Calculated properties

WO3 (amorphous), reaction W-O + H2S → W-SH + H-O of one molecule with one W-O bond, at one 1.7 Å bond picked for a low product, with the attacked W bonded to 4 O, and the leaving O to 1 W, in the product by r²SCAN+rVV10 (remark: a learned potential made the glass; its cells are open ones, with large voids; the attacked bond doesn't fully break) => Bader charge of the attacked W 2.82 e, Bader charge of the leaving O -1.05 e, Bader charge of the molecule's S -0.25 e, Bader charge of the transferred H 0.70 e